With r2SCAN+rVV10, we obtain for PtS₂O₆F₂ in No. 147 an ionisation energy I of the free-standing layer of 6.50 eV, an electron affinity EEA of the free-standing monolayer of 4.52 eV, a M_tot (monolayer) of 2 μB per formula unit, an out-of-plane distance between a layer's outermost nuclei of 6.48 Å, a relaxation strain of the exfoliated layer of -0.2 % and a d_interlayer (bulk) of 6.98 Å.
Calculations on the (0001) surface of BaMg2 in P63/mmc (ending in Mg over Ba and, on the other side, ending in Ba over 3 Mg) with r2SCAN yield a surface energy averaged over both terminations of 0.60 J/m2 and a half the trace of the mean surface stress tensor (tensile positive) of 0.6 N/m.
With r2SCAN with HSE06 band edges, we obtain for the F(O) defect in Rb₂Cd(SeO₃)₂ in No. 166 an unpaired-spin count for q = +1 of 0.00, an unpaired-spin count for q = 0 of 1 and an unpaired-spin count for q = -1 of 0.00.
Calculations on the (100) face of Cr₄Al₁₁ intermetallic in No. 2 (half a plane of Al termination above Al and 2 Al) with r2SCAN yield an on-site magnetic moment μ of the outermost Cr atoms of 2.94 μB.